r²SCAN+rVV10 gives SmSF (001) deposited on CuRhO2 (01-12) a work of separation of 1.03 J/m^2, a minimum interfacial distance of 2.31 Å and an interface dipole of 0.38 eV. r²SCAN+rVV10 gives Cu3Al (021) deposited on MoN (10-11) a work of separation of 2.99 J/m^2, a minimum interfacial distance of 1.94 Å and a contact potential Vc of 0.94 eV. r²SCAN+rVV10 gives V(110) on TiN(110) (rock salt structure) a work of separation of 4.47 J/m^2, an adhesion work (no more than twice the surface energy of the metal) of 4.47 J/m^2, a Young–Dupré contact angle of 58 ° and a metal–substrate distance of 1.40 Å. r²SCAN+rVV10 predicts that hexagonal CuAlO2 (11-20) deposited on SnO2 (101) has a work of separation of 1.88 J/m^2, a minimum interfacial distance of 1.76 Å and an interface dipole of -1.07 eV. r²SCAN+rVV10 predicts that P2/c ScNbO4(110) on F-43m InAs(110) has a work of separation of 0.48 J/m^2, a minimum interfacial distance of 2.11 Å and an interface dipole of -0.52 eV. r²SCAN+rVV10 predicts that Lu (0001) deposited on BiSe2 (100) (remark: this method failed a lab check: work of separation) has a work of separation of 3.46 J/m^2. r²SCAN+rVV10 gives hexagonal NbN (10-10) deposited on TiTc (110) a work of separation of 4.40 J/m^2, a minimum interfacial distance of 1.95 Å and a contact potential Vc of 0.74 eV. r²SCAN+rVV10 predicts that Cd (0001) in contact with antifluorite-structured Na2O (111) (remark: this method failed a lab check: a work of adhesion's change between two substrates) has a work of separation of 0.51 J/m^2, an adhesion work (no more than twice the surface energy of the metal) of 0.51 J/m^2 and a Young–Dupré contact angle of 84 °.